Simulation summary

DFT-r2SCAN gives calcium-site zirconium in ilmenite-type SnCaO<sub>3</sub> (1 in 8) a lattice constant a of 5.566 Å, a lattice constant c of 14.98 Å, a mean distance from the doped site to its 6 nearest neighbours of 2.134 Å and a change in volume per atom of 0.214 %.
DFT-HSE06 predicts that VAg<sub>2</sub>KO<sub>4</sub> (I-42m) has a lattice constant a of 5.824 Å, a lattice constant c of 7.474 Å, a density of 4.844 g/cm³, a mean distance to the nearest neighbour of 2.016 Å and a mean distance from Ag to its 4 nearest neighbours of 2.335 Å.
r2SCAN+D3(BJ) gives BeSe (P4/nmm) a lattice constant a of 3.621 Å and a lattice constant c of 5.621 Å.
DFT-r2SCAN gives AlGaAu<sub>2</sub>Y (P4/nmm) a lattice constant a of 4.279 Å and a lattice constant c of 10.65 Å.
DFT-r2SCAN predicts that GaFeCaO<sub>4</sub> (Cmcm) has a lattice constant a of 6.095 Å, a lattice constant b of 9.262 Å and a lattice constant c of 6.406 Å.
DFT-r2SCAN predicts that MgHgZn4Te6 (Cm) has a lattice constant a of 16.41 Å, a lattice constant b of 4.398 Å, a lattice constant c of 10.53 Å and a β of the conventional cell of 105.7 °.
DFT-r2SCAN predicts that gold-site platinum (next to 9 Au and 3 Zn) in ZnAu<sub>3</sub> (R-3m) (8.33% Pt) has a lattice constant a of 2.928 Å, a lattice constant c of 26.82 Å, a mean distance from the doped site to its 12 nearest neighbours of 2.854 Å and a change in volume per atom of -1.098 %.
DFT-PBEsol predicts that iron-site zinc (next to 12 Ni) in Ni<sub>8</sub>Fe<sub>3</sub>Mn (C2) (1 in 12) has a lattice constant a of 4.934 Å, a lattice constant b of 4.935 Å, a lattice constant c of 10.95 Å, a mean distance from the doped site to its 12 nearest neighbours of 2.496 Å and a change in volume per atom of 0.176 %.
DFT-r2SCAN predicts that arsenic-site tellurium (site 4 of 4) in GaIn<sub>7</sub>As<sub>4</sub>Sb<sub>4</sub> (Pm) (1 in 8) has a lattice constant a of 7.730 Å, a lattice constant b of 4.510 Å, a lattice constant c of 14.78 Å, a mean distance from the doped site to its 4 nearest neighbours of 2.913 Å and a change in volume per atom of 2.203 %.
DFT-r2SCAN gives titanium-site barium in antiferrodistortive TiSrO<sub>3</sub> (1 in 8) a lattice constant a of 5.583 Å, a lattice constant c of 8.179 Å, a mean distance from the doped site to its 6 nearest neighbours of 2.345 Å and a change in volume per atom of 6.959 %.
DFT-PBEsol predicts that CuPt<sub>2</sub>Co<sub>4</sub> (R-3m) has a lattice constant a of 2.609 Å, a lattice constant c of 43.59 Å, a density of 13.37 g/cm³, a mean distance to the nearest neighbour of 2.503 Å and a shortest distance between two atoms of 2.402 Å.
DFT-r2SCAN gives SnNiCuAg (Ama2) a lattice constant a of 4.355 Å, a lattice constant b of 8.904 Å and a lattice constant c of 6.211 Å.
DFT-HSE06 predicts that CuTa2O6 (P-1) (remark: not the ground state) has a lattice constant a of 3.858 Å, a lattice constant b of 5.171 Å, a lattice constant c of 6.473 Å, a density of 7.655 g/cm³, a mean distance to the nearest neighbour of 1.871 Å and a shortest distance between two atoms of 1.798 Å.
DFT-r2SCAN gives Si substituting for Ge (site 1 of 2) in SrLaIr4Ge4 (P4/mmm) (1 in 16) a lattice constant a of 4.198 Å, a lattice constant c of 10.65 Å, a mean distance from the doped site to its 5 nearest neighbours of 2.445 Å and a change in volume per atom of -0.323 %.
DFT-r2SCAN gives InWO<sub>4</sub> (P2<sub>1</sub>/c) a lattice constant a of 5.731 Å, a lattice constant b of 4.765 Å, a lattice constant c of 5.713 Å, a density of 8.258 g/cm³, a mean distance to the nearest neighbour of 1.976 Å and a β of the conventional cell of 110.8 °.
DFT-r2SCAN predicts that Fe<sub>3</sub>Sc (R-3m) has a lattice constant a of 4.976 Å and a lattice constant c of 23.89 Å.